DFT results

| formula | symmetry | system | method | ⟨d_NN⟩ [angstrom] | mean distance between the Al site and its first-shell neighbors [angstrom] |
|---|---|---|---|---|---|
| tetragonal Al3W2V | P4/mmm | on the lattice of Ta3W2V | DFT (r2SCAN) | 2.733 | 2.936 |